According to GGA-PBE, a 2D form of ZrSn3S8 (isotropic in-plane strain of -2.4%) has an ionization potential of 6.53 eV.